Simulation summary

orthorhombic CoLa2Ni9 (space group Immm) by DFT-r2SCAN → atomic volume 14 Å³/atom